1. SiI2CH2CHCH2 adsorbed on CoSi2(110) exposing both Co and Si atoms: rev-vdW-DF2 (remark: some starts fell apart, so it may be short-lived) internal C-Si bond length of the adsorbate 1.89 Å, length of the longest Si-I bond within the adsorbed species 2.78 Å